Calculations on AuPd2Zr (I4/mmm, tetragonal) with DFT-PBEsol yield a near-Fermi-level density of states (DOS, window half-width ≈ 0.2 eV) of 0.327 states/eV per atom, a ⟨v_F⟩ of 5.886 10⁵ m/s, a G_VRH of 76.70 GPa, a VRH-averaged elastic modulus E of 202.7 GPa, an elastic stiffness c11 of 255.1 GPa and an elastic stiffness c12 of 163.3 GPa.

With r2SCAN+SOC, we obtain for ZrBaP2 (R-3m, rhombohedral) a near-Fermi-level density of states (DOS, window half-width ≈ 0.2 eV) of 0.130 states/eV per atom.

With DFT-HSE06, we obtain for Ir2VTa (I-4m2, tetragonal) a near-Fermi-level density of states (DOS, window half-width ≈ 0.2 eV) of 0.534 states/eV per atom, a ⟨v_F⟩ of 4.257 10⁵ m/s, a G_VRH of 84.46 GPa, a VRH-averaged elastic modulus E of 232.1 GPa, an elastic stiffness c11 of 390.2 GPa and an elastic stiffness c12 of 333.8 GPa.

With r2SCAN+SOC, we obtain for RuMo5 (P4/mmm, tetragonal) (fixed Ta5Ru cell) a near-Fermi-level density of states (DOS, window half-width ≈ 0.2 eV) of 1.052 states/eV per atom.

With DFT-PBEsol, we obtain for CuAuZr2 (P4/mmm, tetragonal) (remark: doubtful) a near-Fermi-level density of states (DOS, window half-width ≈ 0.2 eV) of 1.141 states/eV per atom.

With WC, we obtain for BiSnCu (P63mc, hexagonal) a near-Fermi-level density of states (DOS, window half-width ≈ 0.2 eV) of 0.416 states/eV per atom.

With AM05, we obtain for Zn2NbZr3 (P4/mmm, tetragonal) a near-Fermi-level density of states (DOS, window half-width ≈ 0.2 eV) of 0.881 states/eV per atom.

With DFT-PBEsol, we obtain for SnAg7 (Fm-3m, cubic) ((111) biaxial strain, ε = +0.5%) a near-Fermi-level density of states (DOS, window half-width ≈ 0.2 eV) of 0.252 states/eV per atom, an energy relative to the unstrained structure of 0.536 meV per atom and an avg. in-plane stress (+ = tension) of 0.969 GPa.

With DFT-HSE06, we obtain for Zr3CN (R-3, rhombohedral) a near-Fermi-level density of states (DOS, window half-width ≈ 0.2 eV) of 0.537 states/eV per atom.

Calculations on BaMgSiSn2 (I-4m2, tetragonal) (fixed BaMgGaSn2 cell) with TASK yield a near-Fermi-level density of states (DOS, window half-width ≈ 0.2 eV) of 0.215 states/eV per atom.

With mBEEF, we obtain for ZrY2Mg3 (P4/mmm, tetragonal) a near-Fermi-level density of states (DOS, window half-width ≈ 0.2 eV) of 0.886 states/eV per atom.

With DFT-PBEsol, we obtain for Cu3Ag5 (P4/mmm, tetragonal) a near-Fermi-level density of states (DOS, window half-width ≈ 0.2 eV) of 0.279 states/eV per atom, a G_VRH of 34.54 GPa, a VRH-averaged elastic modulus E of 95.35 GPa, an elastic stiffness c11 of 180.6 GPa, an elastic stiffness c12 of 97.01 GPa and an elastic stiffness c13 of 124.1 GPa.

With DFT-HSE06, we obtain for GaInPd2 (P4/mmm, tetragonal) a near-Fermi-level density of states (DOS, window half-width ≈ 0.2 eV) of 0.304 states/eV per atom, a ⟨v_F⟩ of 9.329 10⁵ m/s, a G_VRH of 39.36 GPa, a VRH-averaged elastic modulus E of 107.7 GPa, an elastic stiffness c11 of 173.8 GPa and an elastic stiffness c12 of 120.4 GPa.

Calculations on Pt3Fe2Mn (P2/m, monoclinic) (fixed MnFe2Ni3 cell) with optB88-vdW (remark: doubtful) yield a near-Fermi-level density of states (DOS, window half-width ≈ 0.2 eV) of 1.215 states/eV per atom, a spin polarization near E_F of 3.36 % and a highest spin magnetic moment among all atomic sites of 1.311 μB.

With DFT-PBEsol, we obtain for Al3Co (Cmcm, orthorhombic) a near-Fermi-level density of states (DOS, window half-width ≈ 0.2 eV) of 0.455 states/eV per atom, a G_VRH of 61.48 GPa, a VRH-averaged elastic modulus E of 159.0 GPa, a ν_VRH of 0.293, an aggregate compressional wave velocity V_P of 6.987 km/s and a v_t (polycrystal) of 3.777 km/s.

With optPBE-vdW, we obtain for Cu2Ag (I4/mmm, tetragonal) a near-Fermi-level density of states (DOS, window half-width ≈ 0.2 eV) of 0.308 states/eV per atom.

With WC, we obtain for NiGa2Se4 (P-42m) a near-Fermi-level density of states (DOS, window half-width ≈ 0.2 eV) of 0.562 states/eV per atom, a spin polarization near E_F of -44.42 % and a highest spin magnetic moment among all atomic sites of 1.085 μB.

Calculations on SrP (C2/m, monoclinic) with vdW-DF2 yield a near-Fermi-level density of states (DOS, window half-width ≈ 0.2 eV) of 0.092 states/eV per atom.

Calculations on Ga4Cu2Sc (R-3m, rhombohedral) with DFT-HSE06 yield a near-Fermi-level density of states (DOS, window half-width ≈ 0.2 eV) of 0.223 states/eV per atom.

Calculations on PdHfAg (P4/nmm, tetragonal) with DFT-r2SCAN (remark: doubtful: the average over energy may be far from the value at the Fermi level itself, and can even change the other way) yield a near-Fermi-level density of states (DOS, window half-width ≈ 0.2 eV) of 0.554 states/eV per atom.

With HISS, we obtain for Ti6Si2C (P4/mmm, tetragonal) a near-Fermi-level density of states (DOS, window half-width ≈ 0.2 eV) of 0.613 states/eV per atom.

With DFT (LDA), we obtain for SnCuLu (P63mc, hexagonal) a near-Fermi-level density of states (DOS, window half-width ≈ 0.2 eV) of 0.151 states/eV per atom.

With DFT-HSE06, we obtain for B2Al2N3As (Pmm2) a near-Fermi-level density of states (DOS, window half-width ≈ 0.2 eV) of 0.144 states/eV per atom.

Calculations on Cu2GaSi (P4/mmm) with SCAN+rVV10 yield a near-Fermi-level density of states (DOS, window half-width ≈ 0.2 eV) of 0.323 states/eV per atom.